Calculated properties

DFT (PBEsol) run on BaCa3Ag4Se2Te2F4 (I4mm) finished: mixing enthalpy with respect to P4mm Ba2Ag2SeTeF2 and P4mm Ca2Ag2SeTeF2 = 11.34 meV per atom
HSE06 hybrid DFT run on Ag2CaBaSeTeF2 (Imm2) finished: mixing enthalpy with respect to P4mm Ba2Ag2SeTeF2 and P4mm Ca2Ag2SeTeF2 = 12.74 meV per atom